| crystal | symmetry | theory | result |
|---|---|---|---|
| hexagonal ordered CaZnSi0.5Ge0.5 | No. 187 | DFT-r2SCAN | K0 58 GPa |
| tetragonal Ba2HgTe2F2 | No. 115 | SevenNet-0 (machine-learned potential) | K0 32 GPa |
| cubic Ti3TaC | No. 221 | DFT-r2SCAN | lattice parameter a 4.216 Å; mass density 7.460 g/cm^3; mean NN distance 2.282 Å |
| orthorhombic CsRbPbBrI3 | No. 44 | DFT-HSE06 | calculated band-gap energy 2.47 eV |